hydroxylated α-Al2O3(0001) surface with 15.3 bridging OH groups per nm², gain peak (mostly the O-H stretch of hydrogen-bonded OH bonded to two Al and Ru) in the infrared difference spectrum (after less before, reacting groups only, field normal to the surface, 20 cm-1 line width) of the step Ru(chd)(CO)3 → Ru(chd)(CO)2* + CO (chd = 1,3-cyclohexadiene), A_cell = 1.4 nm²; r2SCAN+rVV10 (remark: such values missed their lab check in r2SCAN+rVV10; the product may have lower forms); harmonic wavenumber: 3468 1/cm
amorphous InGaZnO4 with 6.9 OH per nm², gain peak (mostly the antisymmetric C-H stretch of CH3 bonded to C) in the infrared difference spectrum (after less before, reacting groups only, field normal to the surface, 20 cm-1 line width) of the step O-AlMe(OiPr)* + H2O → O-Al(OH)(OiPr)* + CH4 (earlier: AlMe2(OiPr) monomer binds at O-H and loses Me as CH4), 1.2 nm² cell; r2SCAN+rVV10 (remark: such values missed their lab check in r2SCAN+rVV10; one small patch, and a learned potential made the glass; the product may have lower forms); harmonic wavenumber: 3103 1/cm
Si0.5Ge0.5(100), with OH on each dimer's Si and H on its Ge, on alternate sides of the row, band of the bend of OH bonded to Si (mixed with the Si-O stretch of OH bonded to Si; motion of the slab's own bonds; one mode per cell) at the reacting site before the step O-H* + MoO2Cl2 → O-MoO2Cl* + HCl, 1.2 nm² cell; PBEsol (remark: one random arrangement of the alloy); harmonic wavenumber: 858 1/cm
β-Si3N4(0001) with 6.0 NH2 and 6.0 NH per nm², band of the wag of NH2 bonded to Hf and Si (mixed with the Si-N stretch of NH2 bonded to Hf and Si; the 2nd highest in wavenumber of 3 such; one mode per cell) at the reacting site after the step N-HfCl3* + N2H4 → N-HfCl2(NHNH2)* + HCl (earlier: HfCl4 binds at N-H and loses Cl as HCl), 1.5 nm² cell; PBEsol (remark: such values missed their lab check in r2SCAN+rVV10; the product may have lower forms); harmonic wavenumber: 805 1/cm